{"formula": "KNbO3 (potassium niobate)", "sg": "Pm-3m, cubic", "case": "(001) in-plane biaxial strain of -2%", "xc": "PBE", "calculated smallest direct gap [eV]": 2.235}
{"formula": "KLuS2 (potassium lutetium sulfide)", "sg": "R-3m, rhombohedral", "case": "0.5 GPa", "xc": "r2SCAN", "calculated smallest direct gap [eV]": 3.557}
{"formula": "N8SiZr5", "sg": "F-43m, cubic", "xc": "r2SCAN+rVV10", "calculated smallest direct gap [eV]": 1.272}
{"formula": "ordered Al0.75Ga0.25P", "sg": "Cm, monoclinic", "case": "uniaxial [010] strain of +2.4%", "xc": "HSE06@PBE", "calculated smallest direct gap [eV]": 2.276}
{"formula": "AsPSnZn", "sg": "I212121, orthorhombic", "xc": "GLLB-SC", "calculated smallest direct gap [eV]": 0.601}
{"formula": "cubic perovskite barium zirconate", "case": "initial symmetry R3m", "xc": "PBE", "calculated smallest direct gap [eV]": 3.375, "expt.": "smallest direct gap 5.3 eV (cubic perovskite, Γ-Γ)"}
{"formula": "HfO4Sn", "sg": "Cmmm, orthorhombic", "case": "uniaxial [100] strain of +1.2%", "xc": "PBE", "calculated smallest direct gap [eV]": 2.364}
{"formula": "CO6Sn2", "sg": "C222, orthorhombic", "case": "3 GPa", "xc": "HSE06@PBE", "calculated smallest direct gap [eV]": 3.477}
{"formula": "AlO3Y", "sg": "P3m1, trigonal", "case": "4.5 GPa", "xc": "r2SCAN", "calculated smallest direct gap [eV]": 4.036}
{"formula": "MgPb2TeO6", "sg": "Fm-3m", "case": "+1.5% biaxial strain in the (001) plane, other dimensions held", "xc": "B3LYP", "remark": "doubtful: the step to a band edge, which was taken from another method's bands, may not hold here", "calculated smallest direct gap [eV]": 4.484}
{"formula": "Cd2MgS2Se", "sg": "P3m1, trigonal", "xc": "HSEsol", "calculated smallest direct gap [eV]": 1.973}
{"formula": "β-BaCu2S2", "xc": "PBE+D3", "calculated smallest direct gap [eV]": 0.329, "expt.": "BaCu2S2 (α, Pnma): band gap 2.3 eV"}